{"compound": "Zn2PtO4", "space_group": "Imma, No. 74", "system": "Imma configuration, 46% heteroatomic pairs", "method": "LDA", "E_form [eV atom⁻¹]": -1.09}
{"compound": "Sc2Al2B3N7", "space_group": "Imm2, No. 44", "method": "r2SCAN", "calculated electronic band gap [eV]": 1.73}
{"compound": "NbRu3", "space_group": "I4/mmm, No. 139", "system": "-3.6% strain applied along the [001] axis", "method": "r2SCAN", "density of electronic states g(E) within roughly 0.2 eV on either side of the Fermi level [states/eV per atom]": 1.050, "mean Fermi velocity ⟨v_F⟩ [10⁵ m/s]": 4.516, "ΔE vs. the undeformed cell [meV atom⁻¹]": 15.43, "σ (uniaxial, tension positive) [GPa]": -8.647}
{"compound": "Cs2MnF4", "space_group": "I4/mmm", "method": "HSE06", "net magnetization [Bohr magnetons per atom]": 0.00}
{"compound": "CdHg3Zn4Se8", "space_group": "P3m1", "method": "r2SCAN", "elastic stiffness coefficient c33 [GPa]": 103.5, "elastic stiffness coefficient c44 [GPa]": 16.62, "polycrystalline Poisson's ratio ν (Hill average)": 0.345, "polycrystalline P-wave velocity [km/s]": 3.566, "transverse acoustic velocity v_T in polycrystalline form [km/s]": 1.735, "θ_D from elastic constants [K]": 196.1}
{"compound": "RhNi6Cu5", "space_group": "Immm, No. 71", "method": "SevenNet-l3i5 (machine-learned potential)", "softest optical mode frequency at q = 0 (negative if unstable) [cm-1]": 100.6}
{"compound": "Zr10Cu4InGa", "space_group": "Cmmm, No. 65", "system": "external pressure of 5 GPa", "method": "PBEsol", "calculated electronic band gap [eV]": 0.00}
{"compound": "C2H6Cl2SO", "space_group": "P2_1, No. 4", "method": "rVV10", "Hill-averaged shear modulus G_H [GPa]": 5.38, "Hill-averaged Young's modulus [GPa]": 13.97, "polycrystalline Poisson's ratio ν (Hill average)": 0.299}